Calculated properties

Compound, Space group, Case, Functional, Remark, Result
the aqueous equilibrium [WO4]²⁻ + C6H6O3 ⇌ [WO3(C6H5O3)(OH)]²⁻, -, "ligand, in any protonation state: maltolate", LC-ωPBE-D3(BJ)/SMD//B3LYP-D4 with no outer waters, "not checked against measurements, and ωB97M-V/SMD's mean absolute error on binding constants is 9.3 log units", log10 of the equilibrium constant at 25 °C -3.1
wurtzite GaN, P63mc, "interstitial Mo, charge +2, spin 1, about Cs symmetry, nucleus: N with 4 Ga at 1.99 to 2.06 Å and 1 Mo at 2.25 Å, 2.25 Å from the atom with the most spin, mean of 2 alike", r2SCAN on HSE06 geometries, in a test radical the isotropic part was over 25% off the all-electron value, isotropic ¹⁴N hyperfine coupling a 3.36 MHz; axial ¹⁴N hyperfine coupling b (A∥ = a + 2b) 1.29 MHz
a-InGaZnO4 (cooling rate 3 K/ps), -, "Ga atom (bonded to 4 O; 3.60 Å from the defect) at an O vacancy (charge +2; the missing O was bonded to 1 Ga and 2 Zn; nearest metals Zn at 2.1 Å, Ga at 2.1 Å, Zn at 2.9 Å, In at 2.9 Å and Ga at 3.1 Å)", DFT (r2SCAN), such values missed their lab check; a learned potential made the glass; includes a lasting rearrangement of the glass, quadrupole coupling C_Q of ⁷¹Ga -20.7 MHz; field-gradient asymmetry η 0.15
diffusion of the pair of substitutional Cl and a vacancy on Ru sites along the Σ5 (310)[001] symmetric tilt grain boundary in CsCl-type RuAl, -, -, DFT-PBEsol, not checked against measurements, migration barrier (along [001]) 1.41 eV
N2H4* → 2 NH2* on CO-precovered Mo(321) (9.0 CO/nm²), -, lateral cell area: 1.11 nm², harmonic transition-state theory on RPBE//rev-vdW-DF2, the layer rearranges into a lower form than its reference; the layer has a lower arrangement that the search missed; counts from the reactant's rearranged layer; the search may have missed a lower arrangement of the layer, log10 of the forward rate constant in s⁻¹ (200 °C) 10.1; log10 of the forward rate constant in s⁻¹ (300 °C) 10.7; log10 of the forward rate constant in s⁻¹ (400 °C) 11.2
non-crystalline Si2N2O, -, "reaction Si-N + CH3OH → Si-OCH3 + H-N of one molecule with one Si-N bond, one site picked for a low product, d(Si–N) = 1.74 Å, CN(attacked Si) = 1 O + 3 N, CN(leaving N) = 3 Si, ∠Si–N–Si = 115° and 121° to this bond", rev-vdW-DF2 on r2SCAN+rVV10 geometries, the same calculation in r2SCAN+rVV10 missed its lab check on reaction energies; a learned potential made the glass; the attacked bond doesn't fully break, "reaction energy (from the free gas and the empty glass, negative if favourable) -0.60 eV"
RuO4 on the Ti-ended clean TiN(111) slab, -, "non-dissociative adsorption, θ = 1.08 nm⁻²", rev-vdW-DF2, "partly dissociated, with a bond stretched by over 18%; at best metastable, as a reacted form is lower in r2SCAN+rVV10", shortest bond from adsorbate Ru to surface Ti 2.66 Å
layered hexagonal (held flat) GaN with Be on 25% of the cation sites and Sn on 25% of the cation sites, -, "stress-free, one quasi-random Ga24Be12Sn12N48 cell", r2SCAN+rVV10, -, effective coordination number of Ga 3.5; mean bond length of Ga 1.929 Å; effective coordination number of Be 3.0; mean bond length of Be 1.716 Å; effective coordination number of Sn 4.2; mean bond length of Sn 2.078 Å
Si–Si bond cleavage in the silicon cluster model SiH2(OH)-SiH3 by HF2⁻ in the presence of NH4⁺ in aqueous solution, -, "extra explicit H2O: 3, etchant: 1 mol/L, preassociated, mechanism: associative", ωB97M-V/SMD//B3LYP-D4, "this method missed its lab check; rough, as its top isn't a saddle", "Gibbs energy barrier at 25 °C (largest rise from the reactants or any minimum reached first) 72.7 kJ/mol; log10 of the Eyring rate per bond in s⁻¹ (25 °C, 1 mol/L of preassociated etchant) 0.1"
Ga2O3, R-3c, "corundum-type structure, in tension along [0001], other stresses relaxed", DFT (r2SCAN), on a k-mesh that may miss the band edges; past the first instability in r2SCAN, computed band gap (at 12.5% tensile strain) 2.18 eV; computed band gap (at 15% tensile strain) 1.82 eV; computed band gap (at 17.5% tensile strain) 1.44 eV; computed band gap (at 20% tensile strain) 1.08 eV; computed band gap (at 21.2% tensile strain) 0.91 eV; computed band gap (at 22.5% tensile strain) 0.82 eV
HfO4Zr, Pc, "F_O-La_Hf, polar orthorhombic polymorph, (001) planes occupied alternately by hafnium and zirconium, net charge +1, electron spin 1/2, at the oxygen position averaging 2.11 Å from 1 Hf and 2 Zr, symmetry close to C1", DD-PBE0 on HSE06 geometries, "a lower, rearranged state exists", net spin on all the F atoms 0.00 electrons; net spin on all the Hf atoms -0.02 electrons; net spin on all the La atoms 0.03 electrons; net spin on all the O atoms 0.99 electrons; net spin on all the Zr atoms -0.01 electrons
the gas-phase ligand exchange BCl(CH3)2 + Al(CH3)3 → B(CH3)3 + Al(CH3)2Cl, -, -, transition-state theory with Eckart tunneling on ωB97M-V//ωB97X-D3(BJ), "not checked against measurements; overstated, as the saddle lies below the reactants", "log10 of the rate constant in cm³ molecule⁻¹ s⁻¹ (100 °C, high-pressure limit) -13.2; log10 of the rate constant in cm³ molecule⁻¹ s⁻¹ (200 °C, high-pressure limit) -13.6; log10 of the rate constant in cm³ molecule⁻¹ s⁻¹ (300 °C, high-pressure limit) -13.8; log10 of the rate constant in cm³ molecule⁻¹ s⁻¹ (400 °C, high-pressure limit) -13.9"